Computed values

formula, symmetry, theory, mean Ti-site bond distance (CN = 7) [angstrom]
baddeleyite-type TiO₂, "P2₁/c, monoclinic", GGA-PBEsol, 2.014